optB88-vdW//r2SCAN+rVV10 run on SiOCH model surface of methylated a-SiO2 (2.8 Si-CH3/nm², 1.4 OH/nm²), reaction OH* + PhPO3H2 → C6H6O3P* + H2O (PhPO3H2 = phenylphosphonic acid), cell footprint 1.45 nm² (remark: r2SCAN+rVV10 missed its lab check on barriers; one patch of a glass that a learned potential made; the slab may have a lower form) finished: activation barrier (from the adsorbed state) = 2.05 eV, transition-state energy (relative to the separated reactants) = 0.43 eV